DFT results

zinc-blende Si0.5Ge0.5, interstitial W atom, ordered alloy, q = 0 by r2SCAN meta-GGA (remark: such values missed their lab check; one k-point can split like atoms by about 0.3 eV; the frozen core may make Si's shifts 10 to 20% too large) -> initial-state ΔBE(Si 2p) vs. defect-free crystal (single atom at r = 2.4 Å from defect center) 0.19 eV, ΔEB(Si 2p) relative to the perfect crystal (initial state, mean of 3 atoms 2.5 Å from the defect centre) 0.21 eV, ΔEB(Si 2p) relative to the perfect crystal (initial state, mean of 9 atoms 4.6 Å from the defect centre) 0.05 eV
hydroxylated monoclinic HfO2(-111), with 2.3 terminal OH and 2.3 bridging OH per nm², Mo atom (in Cl4Mo; bonded to 4 Cl, and to 2 O of the surface) of the adsorbed product of the step O-H* + MoCl5 → O-MoCl4* + HCl, coverage 0.76 per nm² by HSE06 ΔSCF on r2SCAN+rVV10 geometries (remark: its lab check passed, but had no case like this; its calibration, in a metal, may not carry over; the product may have lower forms; about the mean of a spin-split line; functionals disagree widely; less sure for a transition metal in a compound) -> binding energy Eb of the molybdenum 3d5/2 level with respect to the vacuum level of the surface without adsorbates (calibrated to one measured line) 237.45 eV
elementary step *HCl → *Cl + *H on the Si-terminated (111) surface of CoSi2 by optB88-vdW//rev-vdW-DF2 (remark: not checked against measurements) -> reaction energy with each species adsorbed separately -1.01 eV
dissociation of adsorbed IrH(PF3)2 into adsorbed Ir(PF3)2 and H on Ir(111) by r2SCAN+rVV10//rev-vdW-DF2 (remark: this method puts whole depositions too far uphill) -> reaction energy with each species adsorbed separately -0.01 eV
the gas-phase dissociative ionization e⁻ + HfCpF → HfF⁺ + Cp + 2 e⁻ by PBE0-D3(BJ)//ωB97X-D3(BJ) (remark: not checked against measurements) -> thermochemical threshold at 0 K 11.46 eV
amorphous Al2O3 with 7.2 OH per nm², surface O atom (bonded to H and Al, and to Mo of the adsorbate; 0.5 Å below the adsorbate-free surface's top heavy atom) beside intact adsorbed MoOCl4, coverage 0.90 per nm² by r2SCAN on r2SCAN+rVV10 geometries (remark: one small patch, and a learned potential made the glass; the surface is metastable, as it has a lower form) -> Bader charge on O in the ground state -1.39 e, net Bader charge of the core-ionized oxygen atom, core-hole charge included -1.04 e
amorphous SiO2 with 4.1 OH per nm², reaction O-H* + Si2H6 → O-SiH3* + SiH4, 1.45 nm² cell by ωB97M-V//r2SCAN+rVV10 (remark: r2SCAN+rVV10 missed its lab check on barriers; a higher saddle may lie on the way; an unconfirmed saddle; one patch of a glass that a learned potential made; the slab has a lower form) -> ETS − EIS, with the adsorbed state as initial state (IS) 1.98 eV, ETS relative to the separated reactants 1.42 eV
bare Mo(110), band of the up-and-down vibration of H bonded to three Mo (mixed with the in-plane vibration of H bonded to three Mo; one mode per cell) at the reacting site before the step F* + H* → HF (earlier: HF dissociates at a bond to H), 1.1 nm² cell by r2SCAN+rVV10 (remark: not checked against measurements) -> absolute IR intensity A per cell (E-field perpendicular to the surface) 0.6 km/mol
transition state for conversion of SnCl4 and N2H4 into Sn(NH2NH)Cl3 and HCl by homogeneous vapor-phase protonolysis, reaction path with 2S+1 = 1 by ωB97X-D3(BJ) -> H-Cl distance (forming bond) 1.42 Å, Mayer bond order between the bond-forming H and Cl atoms 0.72
one Ta atom on free-standing monolayer 1T-PtS2 with one S vacancy in the upper face by RPBE on r2SCAN+rVV10 geometries (remark: the same calculation in r2SCAN+rVV10 missed its lab check; a lower state that displaces an atom of the sheet isn't counted; a site away from the opening is lower) -> adsorption energy at the most stable site, relative to the isolated atom (positive = bound) 7.13 eV
one In atom on free-standing nanoporous graphene with a H-terminated one-ring pore (6 C atoms removed, 6 rim atoms each bonded to one H), at its adsorption site by r2SCAN+rVV10 (remark: this method missed its lab check) -> absolute out-of-plane displacement from the sheet mid-plane 2.27 Å
clean (0001) surface of ruthenium, O atom (bonded to C) of intact adsorbed CO, areal coverage of 0.99 per square nanometer by RPBE ΔSCF on r2SCAN+rVV10 geometries -> O 1s binding energy (referenced to the Fermi level, calibrated to one measured line) 531.69 eV
InGaZnO4 (amorphous, initially bare) after HCl adsorption to a surface coverage of 1.7 per square nanometer, removal of one surface atom as H2O(g), surface unit cell of 1.16 nm² by r2SCAN+rVV10 (remark: not checked against measurements; a rebuilt layer, which a real surface needn't reach; an upper bound; one patch of a glass that a learned potential made) -> removal energy at the easiest site found, with any ligands taken from the surface 2.39 eV
aluminum nitride (AlN) (F-43m), twinned slab bounded by two (111) twin boundaries three interplanar spacings apart, both boundaries taken together, periodic images 53 Å apart by r2SCAN meta-GGA (remark: not checked against measurements) -> calculated bandgap narrowing 0.134 eV, valence band edge shift with respect to the perfect crystal 0.124 eV, ΔEc relative to the perfect crystal (positive = higher in energy) -0.010 eV
TiO2 (anatase, 8 f.u. cell, 1 Zr in place of Ti), (001) film, 0% epitaxial strain, P-42m structure by DD-PBE0 on r2SCAN+rVV10 geometries (remark: not checked against measurements) -> calculated band-gap energy 3.56 eV
purple plague (AuAl2) (Fm-3m), (111) top surface, current along [10-1], single crystal with fully diffuse surfaces by r2SCAN + a Boltzmann size-effect model (remark: not checked against measurements; its bulk resistivity comes from a calculation that missed its lab check) -> 295 K resistivity of a square nanowire, 5 nm × 5 nm cross-section 28.7 μΩ·cm, 295 K resistivity of a square nanowire, 10 nm × 10 nm cross-section 17.2 μΩ·cm, 295 K resistivity of a square nanowire, 20 nm × 20 nm cross-section 11.3 μΩ·cm
dissociation of adsorbed HCHO into adsorbed HCO and H on Rh(111) by rev-vdW-DF2 (remark: this method missed its lab check) -> intrinsic activation energy of the surface step, from the adsorbed reactant 0.13 eV, apparent activation barrier, referenced to the gas-phase reactant -1.00 eV
scandium-doped bulk AlN in the graphite-like hexagonal phase (sheets held planar, 25% doping on a cation basis, dopants filling neighboring sheets one by one), no external stress, supercell composition Al36Sc12N48 by r2SCAN+rVV10 -> average Bader charge per Sc atom 1.87 e, average Bader charge per Al atom 2.51 e, average Bader charge per N atom -2.35 e
gas-phase dissociative ionization e⁻ + AsHMe → AsH + CH3⁺ + 2 e⁻ by PBE0-D3(BJ)//ωB97X-D3(BJ) (remark: not checked against measurements) -> thermochemical threshold at 0 K 12.50 eV
indium arsenide (InAs) (F-43m), stretched along [110], otherwise unconstrained by GGA-PBEsol (remark: the same calculation in r2SCAN missed its lab check) -> ideal strength in tension (first peak of the true stress vs. strain curve) 8.06 GPa
isolated neutral Sr–Pd diatomic system, spin-polarized (unrestricted), lowest state found by scalar-relativistic r2SCAN (remark: spin-contaminated, so the true ground state's may differ) -> 2M_S at R = 0.35 Å 0.00
(0001) face of bare cobalt, ordered monolayer of the alcohol C8H18O (R-OH → RO* + ½ H2, R = octyl), 4.76 × 10¹⁴ molecules/cm², 1 per cell by r2SCAN+rVV10 on rev-vdW-DF2 geometries (remark: this kind of calculation missed its lab check; such changes were mostly too negative) -> work function change upon coating -2.12 eV
Ir adatom on free-standing monovacancy graphene (one C atom missing) by r2SCAN+rVV10 (remark: this method missed its lab check) -> adsorption energy at the most stable site, relative to the isolated atom (positive = bound) 9.35 eV, saddle-point energy for passing through, measured from the free-atom limit -5.84 eV, energy at the most stable site relative to bulk Ir -1.77 eV, relative energy of the pass-through transition state (zero: Ir atom in its bulk) 1.74 eV, lowest-energy-site energy with respect to an adatom on the pristine monolayer -8.16 eV, energy change from an adatom on the pristine sheet to the transition state for crossing the sheet -4.65 eV
Si dangling-bond defect backed by Ge, O and Si, one each, near the interface of HfO2/SiO2 on Si0.75Ge0.25(001) strained to Si, 0.6 Å into the Si0.75Ge0.25 from interface 1, the upper (001) face of Si0.75Ge0.25 against SiO2, total charge 0, reaction: Si-H + H′2 → Si-H′ + HH′ by HISS (remark: one path at one site in one model; an end point may not be fully relaxed; more than one step, with one saddle converged; the same calculation in HSE06 missed its lab check) -> ΔE‡ (forward) 2.01 eV, reverse activation energy 2.27 eV
additional H atom in a-Ti35Al15N50, avg. over cells, w/o ZPE by PBEsol on rescaled r2SCAN geometries (remark: not checked against measurements; a learned potential made the glass) -> energy change per atom on dissolving from H2 gas into the most stable site -0.68 eV
decomposition of adsorbed Al(CH3CH(CH3)O)(C2H5)2 to adsorbed Al(C2H5)2 and CH3CH(CH3)O fragments on the Al-terminated (110) surface of γ-TiAl by r2SCAN+rVV10//rev-vdW-DF2 (remark: the same calculation in rev-vdW-DF2 missed its lab check; the slab's lower magnetic state isn't used; a reactant or product has no intact minimum) -> intrinsic activation energy of the surface step, from the adsorbed reactant 0.89 eV, apparent activation barrier, referenced to the gas-phase reactant -1.40 eV
isolated neutral Co–Os diatomic system, lowest-energy electronic solution found, classical scattering integral over the repulsive part of the pair potential, Os impact on Co at rest, energy as E_lab by scalar-relativistic r2SCAN (remark: not checked against measurements) -> Sn at 423 eV 606 eV Å², Sn at 1268 eV 1210 eV Å², Sn at 4228 eV 2390 eV Å², Sn at 12684 eV 4040 eV Å²
amorphous Si3N4 with 4.3 NH2 and 4.3 NH per nm², C atom (in C6H10; bonded to 3 H and C; one of 2 alike) of reacted 3-hexyne (inserted into a surface Si-N bond), coverage 0.86 per nm² by r2SCAN ΔSCF on r2SCAN+rVV10 geometries (remark: not checked against measurements; one small patch, and a learned potential made the glass; the surface is metastable, as it has a lower form; other products may be lower) -> core-level C 1s binding-energy shift (relative to C bonded to 3 H and C in gaseous hexyne) -1.65 eV, initial-state part of the C 1s shift (relative to C bonded to 3 H and C in gaseous hexyne) -0.42 eV, final-state (screening) part of the C 1s shift (relative to C bonded to 3 H and C in gaseous hexyne) -1.23 eV
gas-phase reaction Zr(MeCp)2Me(OMe) + H2O → Zr(MeCp)2(OH)(OMe) + CH4 by CCSD(T)//PBE0-D3(BJ) (remark: not checked against measurements; the barrier from the reactants' complex may be much higher) -> one-step activation enthalpy at 298 K relative to the separated reactants 46.2 kJ/mol
reaction AlH2(EtCp)* → AlH(EtCp)* + H* on CoAl(110) by non-spin-polarized r2SCAN+rVV10//rev-vdW-DF2 (remark: the same calculation in rev-vdW-DF2 missed its lab check; these minima needn't be the lowest) -> ΔE‡_fwd relative to the local minimum adjoining the TS on the reactant side 0.056 eV, reverse activation barrier from the local minimum immediately after the transition state 0.059 eV
amorphous In-Ga-Zn oxide (In:Ga:Zn = 1:3:2), Ga atom (bonded to 5 O; 2.42 Å from the defect) at an O vacancy holding two H (charge +2; as one H on metal and a hydroxyl; the missing O was bonded to 1 In, 1 Ga and 2 Zn; nearest metals Ga at 1.7 Å, Zn at 2.1 Å, Zn at 2.3 Å, In at 2.8 Å and Ga at 3.5 Å) by LAK on r2SCAN geometries (remark: such values missed their lab check; a learned potential made the glass; the sign means little, as η is near 1) -> ⁷¹Ga C_Q -7.1 MHz
non-crystalline In-Zn oxide of metal composition In:Zn = 2:1, Zn atom (neighbours O at 1.98, 2.04, 2.06, 2.10 and 2.14 Å; nearest metal Zn at 2.85 Å; 2.65 Å from the defect) at interstitial H (charge +1; as a hydroxyl; nearest metals In at 2.6 Å, In at 2.6 Å, Zn at 2.7 Å, Zn at 2.8 Å and Zn at 3.0 Å) by r2SCAN ΔSCF (remark: not checked against measurements; a learned potential made the glass; includes a lasting rearrangement of the glass; without the cell's charged background, about 0.2 eV higher per unit of positive charge) -> XPS chemical shift ΔEb of the Zn 2p level relative to its mean in the defect-free film -0.06 eV